First-principles data

According to r²SCAN, InP:C (F-43m, N_C = 3.1×10²⁰ cm⁻³, 1.56% of In sites) (neutral impurity centers of point symmetry 3m, periodically repeated, lattice vectors from the r2SCAN+rVV10 pristine crystal) (remark: not checked against measurements; another form is close in energy, and other methods may prefer it) has a mean nearest-neighbour distance of carbon of 2.174 Å, a smallest first-neighbour distance around carbon of 1.865 Å, a longest C nearest-neighbor bond length of 3.099 Å, a C off-centering distance of 0.71 Å, a net magnetic moment per dopant of 1 Bohr magnetons and an average nearest-neighbor distance of the replaced atom in the undoped crystal of 2.549 Å. According to r²SCAN, InAlP2 (P-4m2) doped with carbon to 3.4×10²⁰ cm⁻³ (3.12% of the indium sites) (ordered alloy, periodic array of neutral dopants, at the undoped r2SCAN lattice, site symmetry m) (remark: not checked against measurements; another form is close in energy, and other methods may prefer it) has a mean nearest-neighbour distance of carbon of 2.177 Å, a smallest first-neighbour distance around carbon of 1.878 Å, a longest C nearest-neighbor bond length of 3.056 Å, a C off-centering distance of 0.66 Å, a net magnetic moment per dopant of 1 Bohr magnetons and an average nearest-neighbor distance of the replaced atom in the undoped crystal of 2.538 Å.